DFT results

Compound & Symmetry & Theory & Remark & Heat of formation [eV/atom] \\
\hline
HfMoCN & P3m1, no. 156 & r2SCAN & doubtful: it includes the strain energy of another functional's geometry & -0.73 \\
ZrSnS$_{2}$Se$_{2}$ & P3m1, no. 156 & rev-vdW-DF2 & - & -0.98 \\
ScInAlN$_{3}$ & Imm2, no. 44 & LDA & - & -1.22 \\
WCrS$_{2}$Se$_{2}$ & P3m1, no. 156 & PET-OMat-S (machine-learned potential) & doubtful: it includes the strain energy of another functional's geometry & -0.61 \\
MoNbCN & Pmm2, no. 25 & PET-MAD-S 1.6 (machine-learned potential) & - & -0.68 \\
ordered Mo$_{0.5}$W$_{0.5}$N & P3m1, no. 156 & SevenNet-l3i5 (machine-learned potential) & - & -0.23 \\
LiTiO$_{2}$ & R3m, no. 160 & PBEsol & - & -2.65 \\
Ta$_{4}$NbHfC$_{4}$ & C2/m, no. 12 & WC & doubtful: it includes the strain energy of another functional's geometry & -0.74 \\
Sr2FeGaO5 & Fmmm & PBE+U & - & -2.56 \\
Sr2PbO4-type cadmium orthostannate & - & PBE & - & -1.32 \\
Ge3Si & P-4m2 & PET-MAD-S 1.6 (machine-learned potential) & - & 0.00 \\
ordered Ga$_{0.5}$In$_{0.5}$Sb & P3m1, no. 156 & r2SCAN & - & -0.20 \\
Ge2TeSe & Pmc21 & rVV10 & - & -0.16 \\
Sr$_{3}$BaHF$_{7}$ & Amm2, no. 38 & PBEsol & - & -3.48 \\
In$_{2}$GaSb$_{3}$ & C222, no. 21 & PBE & - & -0.13 \\
Hf$_{5}$Al$_{2}$C$_{3}$ & R-3m, no. 166 & PBE & - & -0.80 \\